DFT results

| Compound | Space group | Method | Hole effective mass (harmonic mean over directions) [m₀] | Voigt–Reuss–Hill shear modulus [GPa] | Young's modulus E in the Hill approximation [GPa] | Elastic tensor component C11 [GPa] | Elastic tensor component C12 [GPa] |
|---|---|---|---|---|---|---|---|
| CuAl2AsS2 | I-4m2 | LDA | 0.436 | 36.52 | 96.22 | 152.8 | 42.92 |